Within unimolecular rate theory on ωB97M-V//PBE0-D3(BJ), gaseous Ru(EtCp)(dmpd) (10 Pa in 100 Pa of N2, dmpd: 2,4-dimethylpentadienyl) (remark: this method missed its lab check on main-group rates) is found to have a log10 of the upper limit to the total single-step unimolecular decomposition rate in s⁻¹ at 100 °C of -28.8, a log10 of the upper limit to the total single-step unimolecular decomposition rate in s⁻¹ at 200 °C of -18.6, a log10 of the upper limit to the total single-step unimolecular decomposition rate in s⁻¹ at 300 °C of -11.9, a log10 of the upper limit to the total single-step unimolecular decomposition rate in s⁻¹ at 400 °C of -7.2 and a temperature giving an upper bound of 0.01 s⁻¹ on the total first-order rate constant for one-step unimolecular decomposition of 560 °C.

The reaction Si-O + H2S → Si-SH + H-O of one molecule with one Si-O bond in Si<sub>27</sub>C<sub>18</sub>O<sub>45</sub>H<sub>54</sub> supercell representing low-k OSG (SiCOH) with 2 terminal methyls per 3 Si (at one 1.63 Å bond picked for a low transition state, with the attacked Si bonded to 4 O, and the leaving O to 2 Si at an angle of 126° to the bond, with the molecule beside it, before it reacts) was studied in r2SCAN+rVV10 (remark: the glass is a bond-switching model), where its Si–O distance (attacked atom to leaving atom) equals 1.63 Å, its Si–S_mol distance at the attacked Si equals 3.98 Å, its interatomic distance between the reacting molecule's S and the migrating H equals 1.34 Å and its distance between the leaving-group oxygen and the transferring hydrogen equals 2.37 Å.

Within r2SCAN-D4//ωB97X-D3(BJ), the gas-phase ion-pair formation e⁻ + iPr → C3H6⁺ + H⁻ + e⁻ (parent molecule: isopropyl radical) (remark: not checked against measurements) is found to have a 0 K thermochemical limit for the reaction of 10.38 eV.

an O vacancy with added S near the interface of amorphous Al2O3 on amorphous InGaZnO4 (0.4 Å into the amorphous Al2O3 from interface 2) was studied in HSE06 (remark: one site in one model; includes a wider rearrangement of the stack; an unsure charge correction; a lower structure may be missing; not checked against measurements), where its binding energy with respect to atomic S (positive = exothermic binding), q = +2 → +2 equals 2.63 eV, its dissociation energy for release of a free S atom, E<sub>F</sub> at midgap of a-InGaZnO<sub>4</sub> equals 2.63 eV and its energy released on binding a free S atom, with the Fermi level at the conduction-band minimum of amorphous InGaZnO<sub>4</sub> equals 2.65 eV.

Within HSE06 on r2SCAN geometries, a Zn atom (bonded to 4 O; 3.95 Å from the defect) at an O vacancy (charge 0; the missing O was bonded to 3 In and 1 Zn; nearest metals In at 1.8 Å, Zn at 1.8 Å, In at 2.2 Å, In at 2.9 Å and Zn at 3.7 Å) in a-InGaZnO (In:Ga:Zn = 1:1:2) (remark: such values missed their lab check; a learned potential made the glass) is found to have a C_Q(⁶⁷Zn) of 21.9 MHz.

Within scalar-relativistic PBE0, the B + Hg system (two neutral atoms in free space) (lowest electronic state found, relative to the separate atoms) (remark: not checked against measurements) is found to have a V(r = 1.1 Å) of 32.10 eV, a V(r = 1.2 Å) of 20.53 eV, a V(r = 1.3 Å) of 13.08 eV, a V(r = 1.4 Å) of 8.219 eV, a V(r = 1.5 Å) of 5.030 eV and a V(r = 1.6 Å) of 2.945 eV.

The reaction Si(nBu)(OH)3 → C4H11O3Si* + H* (by O-H scission; Si(nBu)(OH)3 = butyltrihydroxysilane) on non-crystalline Al<sub>2</sub>O<sub>3</sub> with 7.2 surface OH groups per square nanometer (1.11 nm² cell) was studied in r2SCAN+rVV10 (remark: this method missed its lab check on barriers; crowded by its periodic images; one patch of a glass that a learned potential made; the slab has a lower form), where its energy barrier with respect to the adsorbed state equals 0.60 eV and its apparent activation energy relative to the separated reactants equals -1.44 eV.

An N atom (in C2H8NOSi; bonded to 2 C and Si) of the adsorbed product of the step O-SiH(NMe2)2* + H2O → O-SiH(NMe2)(OH)* + HNMe2 (earlier: SiH(NMe2)3 binds at O-H and loses NMe2 as HNMe2) on non-crystalline SiO<sub>2</sub> carrying 4.1 OH per nm² of surface (coverage 0.69 per nm²) was studied in r2SCAN+rVV10 (remark: one small patch, and a learned potential made the glass; the surface is metastable, as it has a lower form; the product may have lower forms), where its N-C bond distance equals 1.45 Å, its N-Si bond distance equals 1.70 Å and its height along the surface normal, measured from the adsorbate-free slab's topmost heavy atom equals 2.0 Å.

Within CCSD(T)//ωB97X-D3(BJ), gaseous Ti(SH)2 (name: bis(sulfanyl)titanium) (remark: not checked against measurements; a ground state's spin is unsure; not a one-electron transition, so may not be a spectrum's first strong band) is found to have a vertical detachment energy of the anion of 1.46 eV.

An O atom (bonded to C and Si; accepting an H bond from O) of intact adsorbed (3-aminopropyl)triethoxysilane on HfO<sub>2</sub>(-111) (monoclinic, hydroxylated, 2.3 terminal OH nm⁻² + 2.3 bridging OH nm⁻²) (coverage 0.76 per nm²) was studied in PBEsol ΔSCF on r2SCAN+rVV10 geometries (remark: not checked against measurements; partly dissociated, with a bond stretched by over 18%; a bond of the surface opens), where its core-level O 1s binding-energy shift (relative to O bonded to C and Si in gaseous APTES) equals -0.37 eV.

Within HSE06, a C atom occupying a N lattice site (CN) in AlN (charge +1, spin 1, about C1 symmetry, nucleus: N with 4 Al at 1.87 to 1.90 Å, 3.05 Å from the atom with the most spin) is found to have a smallest-magnitude principal value of the ¹⁴N hyperfine tensor of 0.33 MHz, a nitrogen-14 hyperfine interaction tensor eigenvalue with the middle absolute value of 0.39 MHz, a largest-magnitude principal component of the nitrogen-14 hyperfine interaction of 5.52 MHz and a core-polarization contribution to the ¹⁴N isotropic hyperfine coupling constant of -1.59 MHz.

A Si self-interstitial (Si<sub>i</sub>) in Si<sub>2</sub>V in P6<sub>2</sub>22 was studied in r2SCAN + dilute-defect thermodynamics (remark: not checked against measurements), where its effective energy of formation of the defect at low temperature, stoichiometric crystal equals 4.63 eV.

the gas-phase reaction Hf(NEt2)4 → HfH(NEt2)3 + EtN=CHMe was studied in transition-state theory on ωB97M(2)//PBE0-D3(BJ) (remark: not checked against measurements), where its base-10 logarithm of the high-pressure limiting rate constant (in s⁻¹) at 200 °C equals -6.0, its base-10 logarithm of the high-pressure limiting rate constant (in s⁻¹) at 300 °C equals -2.7 and its base-10 logarithm of the high-pressure limiting rate constant (in s⁻¹) at 400 °C equals -0.3.

a single iridium atom on the (0001) face of cobalt was studied in transition-state theory on RPBE (remark: the same calculation in r2SCAN+rVV10 missed its lab check on barriers; only a scale, as the barrier is under 3 kT), where its jump rate per path along the easiest diffusion direction at 400 °C equals 1.4e+11 s⁻¹.

Within rev-vdW-DF2, CH3CCHCCH2 adsorbed on Al/Co-terminated CoAl(110) (remark: this method missed its lab check) is found to have an E<sub>f</sub> (vs. CH<sub>4</sub>(g), H<sub>2</sub>(g)) of 4.48 eV.

SiCl<sub>2</sub>/Ru(0001) was studied in optB88-vdW//rev-vdW-DF2 (remark: the same calculation in rev-vdW-DF2 missed its lab check), where its adsorption energy, with more negative values meaning stronger binding equals -3.27 eV and its formation energy referenced to gas-phase HCl, SiH<sub>4</sub> and H<sub>2</sub> equals -3.52 eV.

the gas-phase dissociative electron attachment e⁻ + Cu(OtBu) → Cu + OtBu⁻ was studied in r2SCAN-D4//ωB97X-D3(BJ) (remark: not checked against measurements), where its 0 K thermochemical limit for the reaction equals 0.94 eV.

Within rev-vdW-DF2, substitutional Rh at a site 4.4 Å below the Ir(111) surface is found to have a Rh z-coordinate relative to the top atoms of the clean slab (positive towards vacuum) of -4.40 Å, an off-centre displacement of the rhodium atom of 0.01 Å, a Rh–Ir nearest-neighbour distance of 2.72 Å, a partial charge on Rh from Bader analysis of 0.10 e and a maximum host-atom displacement of 0.01 Å.

Within PBEsol on r2SCAN+rVV10 geometries, rutile TiO2 with 4 interstitial H and 1 Ti vacancy in 8 formula units (lowest arrangement found, stress-free, space group P1, the ideal rutile cell's axes a ≤ b) (remark: not checked against measurements) is found to have a mean Ti Born charge Z* parallel to a of 5.63 e, a mean Born charge of titanium in the b direction of 5.63 e, a mean Z*<sub>cc</sub>(Ti) of 6.69 e, a mean O Born charge Z* parallel to a of -2.65 e, a mean Born charge of oxygen in the b direction of -2.66 e and a mean Z*<sub>cc</sub>(O) of -3.09 e.

Within one-shot HSE06 on r2SCAN+rVV10 orbitals and geometries, an isolated slab with 4 metal-atom layers built from bulk ferroelectric Pca21 ZrO<sub>2</sub> in the (001) orientation (polar axis c, bare, faces named by its polarization as cut) (remark: not checked against measurements) is found to have a bulk energy difference ΔE, parent phase minus monoclinic (P21/c) phase of 62.4 meV per cation.

An O atom (bonded to 3 In and 1 Zn at 2.05 to 2.25 Å) in indium zinc oxide (amorphous, 2 In per 1 Zn) (defect-free, quenched sample 2) was studied in r2SCAN (remark: such values missed their lab check; a learned potential made the glass), where its ¹⁷O C_Q equals -1.48 MHz and its electric-field-gradient (EFG) asymmetry η equals 0.77.

an isolated pair of neutral Zn and Xe atoms (lowest electronic state found, relative to the separate atoms) was studied in scalar-relativistic r2SCAN (remark: not checked against measurements), where its V(r = 1.3 Å) equals 50.95 eV, its V(r = 1.4 Å) equals 35.06 eV, its V(r = 1.5 Å) equals 24.41 eV, its V(r = 1.6 Å) equals 17.18 eV, its V(r = 1.8 Å) equals 8.775 eV and its V(r = 2 Å) equals 4.695 eV.

the gas-phase reaction TaF4(OEt) → TaF4(OH) + C2H4 was studied in CCSD(T)//PBE0-D3(BJ) (remark: not checked against measurements), where its enthalpy of activation, ΔH‡, at T = 298 K for one step equals 218.2 kJ/mol.

Within rev-vdW-DF2, the intermediate structure of parallel bilayer WS<sub>2</sub> halfway between the AbA BcB and AbA CaC configurations (at -4% biaxial strain, sites lettered from the bottom, anions in capitals) (remark: not checked against measurements; sensitive to the choice of valence shells) is found to have a ΔE relative to AbA BcB stacking of 12.92 meV per unit cell and an interlayer gap Δz between the interfacial atomic planes of 3.211 Å.

the Sn(CH<sub>3</sub>)<sub>4</sub> + SiH<sub>4</sub> → Sn(SiH<sub>3</sub>)(CH<sub>3</sub>)<sub>3</sub> + CH<sub>4</sub> silylation transition state in the gas phase (singlet path) was studied in ωB97X-D3(BJ), where its r(H–C) for the bond being formed equals 1.34 Å and its Mayer bond order of the forming H-C bond equals 0.44.

the gas-phase reaction TaI4 → TaI3 + I was studied in a collision-limit estimate on r2SCAN-D4//PBE0-D3(BJ) (remark: not checked against measurements), where its upper-limit estimate of log10(k<sub>∞</sub> / s⁻¹) at T = 200 °C equals -15.7, its upper-limit estimate of log10(k<sub>∞</sub> / s⁻¹) at T = 300 °C equals -9.9 and its upper-limit estimate of log10(k<sub>∞</sub> / s⁻¹) at T = 400 °C equals -5.8.

the elementary step CHCHCHCHCHCH* + * → CHCHCHCHCHC* + H* on Ni(111) was studied in harmonic transition-state theory on r2SCAN+rVV10//rev-vdW-DF2 (remark: the same calculation in rev-vdW-DF2 missed its lab check on barriers), where its log10(k<sub>1</sub>/s⁻¹), forward step, T = 200 °C equals 7.7, its log10(k<sub>1</sub>/s⁻¹), forward step, T = 300 °C equals 8.7, its log10(k<sub>1</sub>/s⁻¹), forward step, T = 400 °C equals 9.4 and its log10 of the reverse rate coefficient in s⁻¹ per surface site at 300 °C, for unit coverages of the reacting species equals 8.3.

Within ωB97M-V//ωB97X-D3(BJ), the dissociation of OsBr⁻ into Os⁻ and Br in the gas phase (remark: not checked against measurements; includes a large, rough spin-orbit shift) is found to have a dissociation energy at 0 K of 3.93 eV.

gaseous Nb(NtBu)⁻ (triplet, anion of: (tert-butylimido)niobium) was studied in ωB97X-D3(BJ), where its Hirshfeld charge of the niobium atom equals -0.45 e, its net charge on the tert-butylimido ligand from Hirshfeld population analysis equals -0.55 e, its Hirshfeld spin on Nb equals 2.03 and its integrated Hirshfeld spin density on the tert-butylimido ligand equals -0.03.

the gas-phase formation of Mo(HCOO)Cl<sub>3</sub> and HCl from MoCl<sub>4</sub> and HCOOH by protonolysis was studied in ωB97X-D3(BJ), where its Mo-O bond length in the first product (bond formed by the reaction) equals 1.99 Å, its Mayer bond order between the newly bonded Mo and O atoms in the first product equals 1.08, its Hirshfeld atomic charge of molybdenum in product 1 equals 0.67 e, its H-Cl distance (new bond, second product) equals 1.28 Å and its second-product Mayer bond order for the newly created H–Cl bond equals 0.99.

Rh in Fm-3m (in compression along [100], other stresses relaxed) was studied in r2SCAN, where its smallest eigenvalue ρv² of the acoustic tensor under 8% compressive strain equals 84.3 GPa and its smallest eigenvalue ρv² of the acoustic tensor under 10% compressive strain equals 51.3 GPa.

a single Pt-for-Ta substitution 3.3 Å under the terminating Si plane of TaSi<sub>2</sub>(10-12) was studied in r2SCAN+rVV10 on rescaled rev-vdW-DF2 geometries (remark: the same calculation in rev-vdW-DF2 missed its lab check on pure metals), where its substitution energy E<sub>sub</sub> (Pt on the Ta site, elemental solid reference states) equals 1.34 eV and its ΔE<sub>seg</sub> (this site minus the equivalent site at 4.2 Å depth) equals -0.49 eV.